Relaxed structures from a DFT study of Ru substituting for Al at the coincidence interface of NiAl(110) with Ru(0001)

They can include metastable forms and reference structures, such as a clean host or a free molecule. Learned potentials proposed many of the starting structures, and made any amorphous part.

A periodic cell (Al55Ni56Ru61), relaxed in r2SCAN with the first 31 atoms held:
172
Lattice="0 8.0993 0 -11.4542 -4.0497 0 -1.27 0 22.9982" pbc="T T T"
Ru -9.828 -2.694 18.972
Ru -12.131 -1.323 18.952
Ru -7.493 -1.332 18.971
Ru -9.79 0.001 18.965
Ru -5.289 0.001 19.039
Ru -12.131 1.324 18.952
Ru -7.493 1.334 18.971
Ru -2.93 1.272 18.964
Ru -9.828 2.695 18.972
Ru -5.188 2.766 18.962
Ru -12.036 4.05 19.011
Ru -7.566 4.05 18.987
Ru -5.188 5.334 18.962
Ru -2.93 6.829 18.964
Ru -2.924 4.05 19.089
Al -11.429 -2.161 21.174
Al -8.602 -2.043 21.175
Ni -7.287 0.001 21.225
Ni -4.118 0.001 21.246
Ni -1.669 0.001 21.24
Al -5.777 1.871 21.181
Al -8.602 2.044 21.175
Al -11.429 2.162 21.174
Al -2.874 2.252 21.186
Ni -9.928 4.05 21.223
Ni -4.55 4.05 21.21
Ni -1.196 4.05 21.193
Al -2.874 5.849 21.186
Al -5.777 6.229 21.181
Ni -10.062 0.001 21.402
Ni -7.091 4.05 21.38
Ni -8.769 -2.047 0.238
Ni -5.885 -2.005 0.239
Al -4.44 0.001 0.222
Ni -8.768 2.048 0.238
Ni -5.885 2.007 0.24
Ni -3.027 2.034 0.205
Ni -0.175 2.036 0.204
Al -10.222 4.049 0.205
Al -1.6 4.05 0.216
Ni -3.026 6.067 0.206
Ni -0.176 6.065 0.204
Al -10.204 0.001 0.299
Al -7.327 0 0.279
Al -1.606 0.001 0.307
Al -7.316 4.051 0.262
Al -4.449 4.05 0.311
Ni -8.766 4.051 2.249
Al -10.2 -2.029 2.27
Al -7.323 -2.024 2.27
Ni -8.762 0.001 2.291
Ni -5.878 0.002 2.264
Ni -3.031 0.001 2.298
Ni -0.164 0 2.289
Al -10.199 2.031 2.271
Al -7.323 2.026 2.271
Al -4.448 2.021 2.275
Al -1.597 2.025 2.268
Ni -3.012 4.05 2.272
Ni -5.887 4.051 2.292
Ni -0.18 4.051 2.267
Al -4.447 6.079 2.275
Al -1.597 6.075 2.268
Ni -11.627 -2.034 4.315
Ni -8.75 -2.022 4.291
Al -10.187 -0.001 4.294
Al -7.314 0 4.302
Al -4.46 -0.002 4.309
Al -1.592 -0.001 4.319
Ni -11.626 2.031 4.314
Ni -8.751 2.021 4.291
Ni -5.888 2.028 4.297
Ni -3.012 2.016 4.319
Al -10.179 4.049 4.296
Al -7.325 4.049 4.297
Al -4.451 4.05 4.297
Al -1.592 4.049 4.285
Ni -5.89 6.07 4.295
Ni -3.012 6.081 4.32
Al -10.175 -2.035 6.324
Al -7.318 -2.025 6.323
Ni -11.605 -0.002 6.266
Ni -8.752 -0.003 6.328
Ni -5.894 -0.002 6.345
Ni -3.018 -0.003 6.329
Al -10.175 2.031 6.325
Al -7.318 2.021 6.323
Al -4.456 2.013 6.329
Ni -11.608 4.048 6.32
Ni -8.745 4.048 6.322
Ni -5.877 4.047 6.327
Ni -3.027 4.047 6.276
Al -4.456 6.081 6.327
Al -1.585 2.069 6.402
Al -1.585 6.026 6.402
Al -10.266 -0.001 8.294
Al -7.328 -0.001 8.346
Al -1.575 -0.003 8.307
Al -7.32 4.049 8.308
Al -4.358 4.046 8.314
Ni -11.549 -2.085 8.388
Ni -8.744 -2.032 8.368
Al -4.451 0 8.4
Ni -8.745 2.031 8.369
Ni -5.884 2.011 8.361
Ni -3.068 1.969 8.383
Ni -11.544 2.085 8.39
Ru -1.575 4.05 8.438
Al -10.161 4.051 8.387
Ni -5.883 6.086 8.36
Ni -3.074 6.125 8.38
Ni -8.822 0 10.228
Ni -5.872 4.048 10.17
Al -1.591 5.789 10.347
Al -10.124 -2.214 10.432
Al -7.292 -1.98 10.428
Ni -5.969 0 10.384
Ni -2.804 0 10.355
Al -4.492 1.903 10.442
Al -7.294 1.979 10.429
Al -10.123 2.22 10.434
Al -1.587 2.316 10.35
Ni -11.814 4.054 10.38
Ni -8.563 4.051 10.397
Al -4.492 6.197 10.444
Ni -11.275 0.005 10.456
Ni -3.319 4.051 10.478
Ru -10.496 4.054 12.547
Ru -1.415 4.057 12.489
Ru -5.958 -1.346 12.635
Ru -8.2 0.006 12.602
Ru -3.734 0.007 12.623
Ru -1.385 1.291 12.602
Ru -5.958 1.355 12.635
Ru -8.284 2.732 12.641
Ru -5.962 4.058 12.627
Ru -8.285 5.378 12.64
Ru -1.384 6.817 12.599
Ru -10.573 -1.272 12.656
Ru -10.572 1.281 12.657
Ru -3.649 2.713 12.658
Ru -3.649 5.394 12.661
Ru -9.807 -2.692 14.743
Ru -12.104 -1.348 14.712
Ru -7.508 -1.346 14.744
Ru -9.773 0.004 14.737
Ru -2.923 1.345 14.722
Ru -12.104 1.357 14.711
Ru -7.507 1.355 14.746
Ru -9.808 2.7 14.743
Ru -5.212 2.715 14.732
Ru -7.506 4.056 14.721
Ru -5.211 5.395 14.734
Ru -2.923 6.764 14.72
Ru -5.237 0.005 14.758
Ru -12.073 4.052 14.752
Ru -2.928 4.052 14.78
Ru -3.708 0.002 16.836
Ru -10.545 4.051 16.843
Ru -1.394 4.053 16.814
Ru -5.967 -1.356 16.865
Ru -10.563 -1.339 16.874
Ru -8.257 0 16.878
Ru -10.563 1.34 16.876
Ru -1.388 1.343 16.88
Ru -5.966 1.36 16.865
Ru -8.27 2.703 16.865
Ru -3.671 2.698 16.88
Ru -5.995 4.051 16.886
Ru -8.27 5.398 16.867
Ru -3.671 5.404 16.879
Ru -1.388 6.759 16.88

A periodic cell (Al55Ni56Ru61), relaxed in r2SCAN with the first 31 atoms held:
172
Lattice="0 8.0993 0 -11.4542 -4.0497 0 -1.27 0 22.9982" pbc="T T T"
Ru -9.828 -2.694 18.972
Ru -12.131 -1.323 18.952
Ru -7.493 -1.332 18.971
Ru -9.79 0.001 18.965
Ru -5.289 0.001 19.039
Ru -12.131 1.324 18.952
Ru -7.493 1.334 18.971
Ru -2.93 1.272 18.964
Ru -9.828 2.695 18.972
Ru -5.188 2.766 18.962
Ru -12.036 4.05 19.011
Ru -7.566 4.05 18.987
Ru -5.188 5.334 18.962
Ru -2.93 6.829 18.964
Ru -2.924 4.05 19.089
Al -11.429 -2.161 21.174
Al -8.602 -2.043 21.175
Ni -7.287 0.001 21.225
Ni -4.118 0.001 21.246
Ni -1.669 0.001 21.24
Al -5.777 1.871 21.181
Al -8.602 2.044 21.175
Al -11.429 2.162 21.174
Al -2.874 2.252 21.186
Ni -9.928 4.05 21.223
Ni -4.55 4.05 21.21
Ni -1.196 4.05 21.193
Al -2.874 5.849 21.186
Al -5.777 6.229 21.181
Ni -10.062 0.001 21.402
Ni -7.091 4.05 21.38
Ni -8.771 -2.05 0.231
Ni -5.893 -2.01 0.233
Al -4.449 -0.003 0.218
Ni -8.771 2.045 0.236
Ni -5.892 2.004 0.238
Ni -3.033 2.032 0.207
Ni -0.179 2.033 0.204
Al -10.225 4.046 0.199
Al -1.604 4.047 0.218
Ni -3.032 6.063 0.206
Ni -0.179 6.063 0.204
Al -10.209 -0.002 0.301
Al -7.331 -0.003 0.28
Al -1.611 -0.003 0.303
Al -7.321 4.046 0.26
Al -4.453 4.046 0.312
Ni -8.776 4.042 2.242
Al -10.203 -2.035 2.262
Al -7.333 -2.032 2.269
Ni -8.767 -0.005 2.292
Ni -5.89 -0.006 2.265
Ni -3.046 -0.008 2.284
Ni -0.168 -0.006 2.273
Al -10.202 2.021 2.268
Al -7.333 2.018 2.276
Al -4.465 2.014 2.274
Al -1.606 2.019 2.263
Ni -5.902 4.04 2.286
Ni -3.023 4.042 2.282
Ni -0.185 4.042 2.28
Al -4.464 6.071 2.268
Al -1.606 6.066 2.261
Ni -11.626 -2.038 4.298
Ni -8.769 -2.031 4.289
Al -10.198 -0.012 4.306
Al -7.324 -0.011 4.305
Al -4.48 -0.012 4.308
Al -1.604 -0.013 4.294
Ni -11.631 2.012 4.296
Ni -8.768 2.005 4.308
Ni -5.903 2.023 4.314
Ni -3.034 2.008 4.302
Al -10.194 4.036 4.289
Al -7.348 4.037 4.29
Al -4.464 4.036 4.299
Al -1.607 4.037 4.295
Ni -5.903 6.055 4.292
Ni -3.038 6.064 4.299
Al -10.203 -2.044 6.326
Al -7.341 -2.04 6.313
Ni -11.65 -0.017 6.309
Ni -8.751 -0.01 6.337
Ni -3.036 -0.019 6.315
Al -10.207 2.008 6.332
Al -7.339 2.003 6.338
Al -4.462 2 6.331
Al -1.599 2.007 6.332
Ni -11.622 4.031 6.314
Ni -8.783 4.022 6.317
Ni -5.908 4.022 6.305
Ni -3.019 4.03 6.317
Al -4.464 6.059 6.317
Al -1.608 6.056 6.331
Ni -5.91 -0.008 6.364
Ni -8.796 -2.038 8.335
Al -10.229 -0.012 8.278
Al -1.602 -0.023 8.301
Al -4.457 4.01 8.297
Al -7.368 4.063 8.314
Ni -5.878 6.035 8.292
Ni -11.631 -2.045 8.402
Al -7.321 -0.07 8.44
Al -4.438 -0.024 8.37
Ni -11.647 2.008 8.388
Ni -8.768 2.001 8.37
Ni -5.908 1.982 8.355
Ni -3.01 2.018 8.375
Al -10.215 4.027 8.379
Al -1.599 4.032 8.383
Ni -3.042 6.03 8.383
Ni -5.934 3.978 10.15
Ni -8.94 -0.004 10.251
Ni -2.902 -0.033 10.317
Al -10.099 -2.222 10.412
Ni -11.413 -0.008 10.381
Ni -5.775 0.027 10.399
Al -7.318 1.891 10.435
Al -4.481 1.966 10.413
Al -10.19 2.192 10.402
Al -1.614 2.212 10.416
Ni -11.861 4.049 10.382
Ni -8.607 3.97 10.374
Ni -3.233 4.038 10.395
Al -1.642 5.865 10.413
Al -4.598 6.067 10.409
Ru -7.308 -1.958 10.5
Ru -10.496 4.048 12.544
Ru -1.411 4.056 12.526
Ru -10.582 -1.278 12.631
Ru -5.936 -1.34 12.618
Ru -8.201 -0.005 12.597
Ru -3.738 0.015 12.63
Ru -10.572 1.272 12.638
Ru -5.945 1.373 12.637
Ru -8.285 2.715 12.64
Ru -3.631 2.716 12.648
Ru -5.96 4.078 12.616
Ru -8.288 5.336 12.593
Ru -3.627 5.399 12.635
Ru -1.373 6.821 12.643
Ru -1.372 1.285 12.654
Ru -9.803 -2.693 14.737
Ru -12.096 -1.345 14.723
Ru -7.499 -1.348 14.746
Ru -9.765 -0.003 14.717
Ru -2.923 1.348 14.731
Ru -12.095 1.354 14.715
Ru -7.5 1.354 14.734
Ru -9.805 2.699 14.736
Ru -5.208 2.721 14.732
Ru -7.503 4.058 14.71
Ru -5.209 5.406 14.725
Ru -2.926 6.765 14.722
Ru -5.23 0.018 14.769
Ru -12.063 4.053 14.779
Ru -2.93 4.057 14.776
Ru -3.706 0.003 16.841
Ru -10.536 4.05 16.845
Ru -1.395 4.054 16.815
Ru -5.965 -1.352 16.866
Ru -10.559 -1.336 16.878
Ru -8.258 0 16.881
Ru -10.559 1.337 16.87
Ru -1.386 1.346 16.884
Ru -5.967 1.362 16.871
Ru -8.267 2.703 16.861
Ru -3.672 2.702 16.879
Ru -5.993 4.054 16.89
Ru -8.269 5.397 16.864
Ru -3.67 5.407 16.878
Ru -1.388 6.758 16.881

A periodic cell (Al55Ni56Ru61), relaxed in r2SCAN with the first 31 atoms held:
172
Lattice="0 8.0993 0 -11.4542 -4.0497 0 -1.27 0 22.9982" pbc="T T T"
Ru -9.828 -2.694 18.972
Ru -12.131 -1.323 18.952
Ru -7.493 -1.332 18.971
Ru -9.79 0.001 18.965
Ru -5.289 0.001 19.039
Ru -12.131 1.324 18.952
Ru -7.493 1.334 18.971
Ru -2.93 1.272 18.964
Ru -9.828 2.695 18.972
Ru -5.188 2.766 18.962
Ru -12.036 4.05 19.011
Ru -7.566 4.05 18.987
Ru -5.188 5.334 18.962
Ru -2.93 6.829 18.964
Ru -2.924 4.05 19.089
Al -11.429 -2.161 21.174
Al -8.602 -2.043 21.175
Ni -7.287 0.001 21.225
Ni -4.118 0.001 21.246
Ni -1.669 0.001 21.24
Al -5.777 1.871 21.181
Al -8.602 2.044 21.175
Al -11.429 2.162 21.174
Al -2.874 2.252 21.186
Ni -9.928 4.05 21.223
Ni -4.55 4.05 21.21
Ni -1.196 4.05 21.193
Al -2.874 5.849 21.186
Al -5.777 6.229 21.181
Ni -10.062 0.001 21.402
Ni -7.091 4.05 21.38
Ni -8.768 -2.056 0.236
Ni -5.888 -2.015 0.239
Al -4.444 -0.007 0.217
Ni -8.769 2.038 0.232
Ni -5.89 2 0.236
Ni -3.028 2.027 0.206
Ni -0.178 2.027 0.205
Al -10.221 4.042 0.203
Al -1.603 4.043 0.216
Ni -3.031 6.059 0.207
Ni -0.175 6.054 0.2
Al -10.207 -0.01 0.299
Al -7.327 -0.01 0.277
Al -1.607 -0.01 0.303
Al -7.319 4.042 0.262
Al -4.451 4.04 0.314
Al -10.198 -2.047 2.268
Al -7.328 -2.043 2.276
Ni -8.761 -0.019 2.281
Ni -5.882 -0.018 2.261
Ni -3.035 -0.018 2.283
Al -10.199 2.012 2.262
Al -7.328 2.008 2.269
Al -4.456 2.003 2.269
Al -1.6 2.007 2.266
Ni -8.771 4.034 2.251
Ni -5.897 4.032 2.292
Ni -3.015 4.031 2.283
Ni -0.185 4.029 2.272
Al -4.456 6.059 2.271
Al -1.6 6.056 2.26
Ni -0.164 8.082 2.278
Ni -11.622 -2.05 4.305
Ni -8.761 -2.04 4.306
Al -10.196 -0.027 4.289
Al -7.315 -0.028 4.294
Al -4.465 -0.029 4.299
Al -1.592 -0.027 4.304
Ni -11.626 1.999 4.291
Ni -8.76 1.993 4.286
Ni -5.894 2.003 4.297
Ni -3.029 1.994 4.301
Al -10.187 4.024 4.298
Al -7.342 4.023 4.301
Al -4.455 4.021 4.298
Al -1.599 4.022 4.297
Ni -5.89 6.039 4.302
Ni -3.023 6.048 4.303
Al -10.193 -2.071 6.34
Al -7.325 -2.066 6.325
Ni -11.632 -0.048 6.301
Ni -8.757 -0.05 6.3
Ni -5.882 -0.041 6.336
Ni -3.034 -0.04 6.316
Al -10.197 1.985 6.31
Al -7.326 1.984 6.314
Al -4.458 1.984 6.331
Al -1.597 1.985 6.334
Ni -11.6 4.015 6.34
Ni -8.782 4.013 6.346
Ni -5.889 4.011 6.309
Ni -3.016 4.011 6.32
Al -4.45 6.039 6.331
Al -1.59 6.035 6.338
Al -7.327 -0.051 8.334
Al -10.207 -0.042 8.281
Al -1.595 -0.048 8.295
Ni -8.765 1.948 8.299
Al -7.33 3.999 8.306
Al -4.449 4.008 8.306
Ni -11.621 -2.082 8.39
Ni -8.759 -2.089 8.372
Al -4.436 -0.035 8.373
Ni -11.603 1.961 8.377
Ni -5.9 1.964 8.365
Ni -3.02 2.004 8.38
Al -1.587 4.01 8.373
Ni -3.019 6.017 8.395
Ni -5.879 6.052 8.352
Al -10.187 3.974 8.454
Ni -8.859 -0.056 10.209
Ni -5.887 4.014 10.19
Ni -2.89 -0.031 10.309
Al -10.155 -2.244 10.412
Al -7.282 -1.958 10.431
Ni -11.363 -0.05 10.374
Ni -5.915 -0.005 10.357
Al -7.393 1.92 10.412
Al -4.502 1.926 10.418
Al -1.624 2.221 10.412
Ni -3.232 4.042 10.397
Ni -11.903 4.051 10.41
Ni -8.492 4.103 10.421
Al -1.549 5.836 10.41
Al -4.497 6.14 10.425
Ru -10.125 2.233 10.491
Ru -1.411 4.048 12.526
Ru -10.494 4.062 12.487
Ru -10.573 -1.285 12.647
Ru -5.951 -1.342 12.631
Ru -8.205 0.011 12.6
Ru -3.731 0.012 12.615
Ru -10.6 1.255 12.609
Ru -1.368 1.289 12.649
Ru -5.957 1.356 12.62
Ru -8.27 2.739 12.634
Ru -3.642 2.715 12.638
Ru -5.975 4.066 12.637
Ru -3.635 5.391 12.646
Ru -1.377 6.816 12.645
Ru -8.277 5.397 12.658
Ru -9.805 -2.689 14.745
Ru -12.095 -1.348 14.723
Ru -7.504 -1.34 14.748
Ru -9.774 0.01 14.729
Ru -2.925 1.347 14.72
Ru -12.092 1.354 14.712
Ru -7.506 1.365 14.735
Ru -9.802 2.7 14.746
Ru -5.211 2.718 14.722
Ru -7.508 4.065 14.727
Ru -5.206 5.397 14.734
Ru -2.928 6.765 14.723
Ru -5.233 0.01 14.752
Ru -12.058 4.052 14.773
Ru -2.928 4.054 14.771
Ru -3.707 0.004 16.836
Ru -10.539 4.052 16.847
Ru -1.395 4.054 16.814
Ru -5.964 -1.353 16.864
Ru -10.561 -1.335 16.876
Ru -8.257 0.006 16.883
Ru -10.562 1.34 16.876
Ru -1.389 1.344 16.881
Ru -5.965 1.361 16.86
Ru -8.266 2.707 16.869
Ru -3.671 2.699 16.876
Ru -5.993 4.051 16.882
Ru -8.267 5.402 16.878
Ru -3.669 5.405 16.878
Ru -1.389 6.76 16.888

A periodic cell (Al55Ni56Ru61), relaxed in r2SCAN with the first 31 atoms held:
172
Lattice="0 8.0993 0 -11.4542 -4.0497 0 -1.27 0 22.9982" pbc="T T T"
Ru -9.828 -2.694 18.972
Ru -12.131 -1.323 18.952
Ru -7.493 -1.332 18.971
Ru -9.79 0.001 18.965
Ru -5.289 0.001 19.039
Ru -12.131 1.324 18.952
Ru -7.493 1.334 18.971
Ru -2.93 1.272 18.964
Ru -9.828 2.695 18.972
Ru -5.188 2.766 18.962
Ru -12.036 4.05 19.011
Ru -7.566 4.05 18.987
Ru -5.188 5.334 18.962
Ru -2.93 6.829 18.964
Ru -2.924 4.05 19.089
Al -11.429 -2.161 21.174
Al -8.602 -2.043 21.175
Ni -7.287 0.001 21.225
Ni -4.118 0.001 21.246
Ni -1.669 0.001 21.24
Al -5.777 1.871 21.181
Al -8.602 2.044 21.175
Al -11.429 2.162 21.174
Al -2.874 2.252 21.186
Ni -9.928 4.05 21.223
Ni -4.55 4.05 21.21
Ni -1.196 4.05 21.193
Al -2.874 5.849 21.186
Al -5.777 6.229 21.181
Ni -10.062 0.001 21.402
Ni -7.091 4.05 21.38
Ni -8.771 -2.05 0.234
Ni -5.889 -2.01 0.233
Al -4.446 -0.003 0.219
Ni -8.769 2.045 0.236
Ni -5.892 2.003 0.239
Ni -3.03 2.031 0.207
Ni -0.178 2.033 0.206
Al -10.223 4.046 0.201
Al -1.603 4.046 0.216
Ni -3.031 6.061 0.203
Ni -0.178 6.062 0.204
Al -10.207 -0.003 0.301
Al -7.329 -0.004 0.28
Al -1.611 -0.003 0.303
Al -7.32 4.047 0.26
Al -4.452 4.044 0.312
Ni -8.771 4.043 2.248
Al -10.201 -2.037 2.263
Al -7.328 -2.033 2.269
Ni -8.762 -0.008 2.291
Ni -5.884 -0.007 2.266
Ni -3.042 -0.006 2.288
Ni -0.171 -0.009 2.274
Al -10.201 2.021 2.265
Al -7.328 2.017 2.277
Al -4.46 2.013 2.275
Al -1.605 2.017 2.267
Ni -5.897 4.039 2.285
Ni -3.018 4.039 2.277
Ni -0.188 4.043 2.279
Al -4.459 6.07 2.267
Al -1.605 6.066 2.26
Ni -11.626 -2.042 4.297
Ni -8.762 -2.033 4.293
Al -10.201 -0.015 4.295
Al -7.314 -0.013 4.305
Al -4.471 -0.013 4.31
Al -1.607 -0.013 4.305
Ni -11.63 2.013 4.296
Ni -8.765 2.004 4.297
Ni -5.895 2.02 4.316
Ni -3.032 2.009 4.315
Al -10.191 4.035 4.285
Al -7.339 4.035 4.292
Al -4.456 4.036 4.295
Al -1.603 4.035 4.299
Ni -5.894 6.054 4.29
Ni -3.031 6.065 4.294
Al -10.195 -2.047 6.328
Al -7.335 -2.043 6.309
Ni -11.635 -0.022 6.315
Ni -8.767 -0.022 6.308
Ni -3.05 -0.014 6.345
Al -10.204 2.006 6.327
Al -7.335 1.998 6.327
Al -4.459 2 6.347
Al -1.597 2.004 6.337
Ni -11.609 4.029 6.307
Ni -8.781 4.025 6.316
Ni -5.892 4.02 6.304
Ni -3.018 4.018 6.317
Al -4.457 6.057 6.318
Al -1.6 6.054 6.33
Ni -5.879 -0.012 6.367
Al -10.2 -0.023 8.295
Al -7.356 -0.024 8.344
Al -1.573 -0.017 8.289
Al -7.345 4.012 8.296
Al -4.435 4.057 8.312
Ni -5.925 6.033 8.285
Ni -3.004 6.05 8.347
Ni -8.757 -2.067 8.37
Ni -11.617 -2.033 8.388
Ni -11.626 1.999 8.4
Ni -8.789 2.018 8.358
Ni -5.887 1.981 8.362
Ni -3.031 1.996 8.39
Al -10.207 4.035 8.374
Al -1.593 4.029 8.38
Al -4.463 -0.073 8.477
Ni -5.869 3.992 10.152
Ni -8.855 -0.017 10.267
Ni -2.778 0.015 10.329
Al -10.142 -2.19 10.407
Al -7.218 -2.041 10.415
Ni -11.376 0.008 10.389
Ni -6.097 0.039 10.392
Al -4.494 1.865 10.44
Al -7.336 2.003 10.412
Al -10.166 2.193 10.412
Al -1.593 2.235 10.412
Ni -3.252 3.991 10.404
Ni -11.793 4.053 10.369
Ni -8.624 4.053 10.376
Al -1.682 5.86 10.407
Ru -4.512 6.179 10.482
Ru -10.49 4.06 12.546
Ru -1.415 4.06 12.531
Ru -10.573 -1.265 12.639
Ru -5.955 -1.302 12.62
Ru -8.181 0.012 12.618
Ru -3.731 -0.011 12.601
Ru -10.57 1.28 12.646
Ru -1.373 1.286 12.646
Ru -5.959 1.382 12.627
Ru -8.284 2.741 12.637
Ru -5.959 4.087 12.613
Ru -8.286 5.388 12.628
Ru -3.629 5.4 12.614
Ru -1.365 6.82 12.634
Ru -3.633 2.709 12.655
Ru -9.804 -2.691 14.741
Ru -12.095 -1.346 14.72
Ru -7.51 -1.344 14.749
Ru -9.771 0.005 14.732
Ru -5.231 0.013 14.742
Ru -2.924 1.345 14.737
Ru -12.098 1.354 14.716
Ru -7.504 1.361 14.748
Ru -9.806 2.699 14.738
Ru -5.206 2.725 14.714
Ru -7.502 4.064 14.706
Ru -5.202 5.398 14.736
Ru -2.926 6.754 14.718
Ru -2.922 4.042 14.789
Ru -12.07 4.054 14.776
Ru -3.708 0.001 16.84
Ru -10.539 4.05 16.843
Ru -1.394 4.054 16.82
Ru -5.966 -1.353 16.86
Ru -10.559 -1.338 16.874
Ru -8.256 0.002 16.876
Ru -10.56 1.34 16.876
Ru -1.387 1.344 16.885
Ru -5.963 1.363 16.861
Ru -8.266 2.707 16.862
Ru -3.675 2.699 16.882
Ru -5.995 4.052 16.887
Ru -8.267 5.397 16.87
Ru -3.67 5.402 16.878
Ru -1.387 6.758 16.885

A periodic cell (Al55Ni56Ru61), relaxed in r2SCAN with the first 31 atoms held:
172
Lattice="0 8.0993 0 -11.4542 -4.0497 0 -1.27 0 22.9982" pbc="T T T"
Ru -9.828 -2.694 18.972
Ru -12.131 -1.323 18.952
Ru -7.493 -1.332 18.971
Ru -9.79 0.001 18.965
Ru -5.289 0.001 19.039
Ru -12.131 1.324 18.952
Ru -7.493 1.334 18.971
Ru -2.93 1.272 18.964
Ru -9.828 2.695 18.972
Ru -5.188 2.766 18.962
Ru -12.036 4.05 19.011
Ru -7.566 4.05 18.987
Ru -5.188 5.334 18.962
Ru -2.93 6.829 18.964
Ru -2.924 4.05 19.089
Al -11.429 -2.161 21.174
Al -8.602 -2.043 21.175
Ni -7.287 0.001 21.225
Ni -4.118 0.001 21.246
Ni -1.669 0.001 21.24
Al -5.777 1.871 21.181
Al -8.602 2.044 21.175
Al -11.429 2.162 21.174
Al -2.874 2.252 21.186
Ni -9.928 4.05 21.223
Ni -4.55 4.05 21.21
Ni -1.196 4.05 21.193
Al -2.874 5.849 21.186
Al -5.777 6.229 21.181
Ni -10.062 0.001 21.402
Ni -7.091 4.05 21.38
Ni -8.779 -2.034 0.235
Ni -5.9 -1.993 0.235
Al -4.455 0.012 0.215
Ni -5.896 2.02 0.238
Ni -3.042 2.048 0.208
Ni -8.775 2.061 0.233
Ni -0.18 2.05 0.205
Al -10.229 4.061 0.198
Al -1.612 4.06 0.221
Ni -3.034 6.082 0.203
Ni -0.189 6.08 0.2
Al -10.216 0.018 0.301
Al -7.337 0.014 0.279
Al -1.616 0.02 0.3
Al -7.325 4.065 0.261
Al -4.458 4.067 0.314
Ni -8.787 4.077 2.246
Al -10.215 -2 2.267
Al -7.344 -1.997 2.27
Ni -8.781 0.03 2.289
Ni -5.898 0.028 2.261
Ni -3.056 0.031 2.272
Ni -0.179 0.03 2.264
Al -10.215 2.056 2.26
Al -7.343 2.053 2.272
Al -4.473 2.051 2.274
Al -1.617 2.054 2.265
Ni -5.91 4.079 2.291
Ni -3.032 4.077 2.289
Ni -0.2 4.076 2.285
Al -4.473 6.104 2.266
Al -1.617 6.1 2.261
Ni -11.645 -1.992 4.304
Ni -8.781 -1.98 4.295
Ni -5.918 -1.991 4.296
Al -10.223 0.038 4.306
Al -7.343 0.04 4.295
Al -4.494 0.038 4.296
Al -1.619 0.038 4.284
Ni -11.642 2.062 4.29
Ni -8.787 2.06 4.294
Ni -5.919 2.071 4.303
Ni -3.052 2.052 4.311
Al -10.209 4.089 4.285
Al -7.36 4.089 4.292
Al -4.474 4.087 4.308
Al -1.623 4.086 4.309
Ni -3.053 6.114 4.292
Ni -11.637 -3.984 6.296
Al -10.219 -1.971 6.33
Al -7.358 -1.972 6.327
Ni -11.67 0.05 6.342
Ni -8.782 0.053 6.311
Ni -5.931 0.053 6.335
Ni -3.06 0.061 6.297
Al -10.225 2.079 6.331
Al -7.366 2.075 6.326
Al -4.491 2.078 6.33
Al -1.624 2.083 6.342
Ni -8.8 4.102 6.315
Ni -5.928 4.101 6.309
Al -4.492 6.128 6.317
Al -1.619 6.129 6.311
Ni -3.036 4.098 6.356
Al -10.224 0.061 8.292
Al -4.49 0.069 8.345
Al -1.613 0.056 8.282
Al -7.373 4.106 8.302
Al -4.49 4.117 8.318
Ni -3.059 6.171 8.3
Ni -8.798 -1.988 8.372
Ni -11.656 -1.945 8.385
Al -7.381 0.051 8.359
Ni -11.663 2.104 8.365
Ni -8.804 2.096 8.386
Ni -5.942 2.065 8.351
Ni -3.059 2.107 8.378
Al -10.237 4.107 8.368
Ni -5.922 6.152 8.366
Al -1.635 4.145 8.459
Ni -2.942 0.092 10.23
Ni -5.948 4.11 10.192
Ni -8.91 0.05 10.28
Ni -11.899 -3.994 10.368
Al -10.192 -2.191 10.41
Al -7.342 -1.921 10.422
Ni -11.376 -0.001 10.405
Ni -5.948 0.017 10.357
Al -7.34 1.987 10.424
Al -4.562 1.971 10.424
Al -10.268 2.256 10.407
Al -1.654 2.262 10.414
Ni -3.34 4.016 10.45
Ni -8.628 4.069 10.379
Al -4.44 6.208 10.409
Ru -1.691 5.89 10.464
Ru -1.426 4.047 12.463
Ru -10.492 4.056 12.537
Ru -5.937 -1.354 12.62
Ru -10.564 -1.277 12.649
Ru -8.172 -0.006 12.609
Ru -3.703 -0.014 12.601
Ru -10.556 1.268 12.634
Ru -5.946 1.348 12.627
Ru -8.274 2.737 12.635
Ru -5.935 4.042 12.641
Ru -8.272 5.366 12.633
Ru -3.625 5.381 12.646
Ru -1.35 6.804 12.643
Ru -1.354 1.288 12.657
Ru -3.629 2.685 12.655
Ru -9.792 -2.694 14.74
Ru -7.492 -1.352 14.74
Ru -12.086 -1.35 14.733
Ru -9.764 -0.001 14.725
Ru -5.219 -0.005 14.742
Ru -2.911 1.334 14.725
Ru -12.085 1.354 14.723
Ru -7.496 1.352 14.741
Ru -9.797 2.694 14.731
Ru -5.198 2.705 14.734
Ru -7.494 4.05 14.715
Ru -5.203 5.389 14.735
Ru -2.907 6.757 14.723
Ru -2.912 4.041 14.769
Ru -12.053 4.055 14.79
Ru -3.703 -0.002 16.836
Ru -10.529 4.047 16.845
Ru -1.388 4.05 16.813
Ru -5.959 -1.357 16.863
Ru -10.553 -1.34 16.88
Ru -8.252 -0.002 16.874
Ru -10.552 1.336 16.879
Ru -1.385 1.342 16.889
Ru -5.958 1.353 16.861
Ru -8.263 2.702 16.863
Ru -3.665 2.695 16.88
Ru -5.989 4.047 16.884
Ru -8.259 5.397 16.867
Ru -3.666 5.397 16.881
Ru -1.383 6.756 16.884
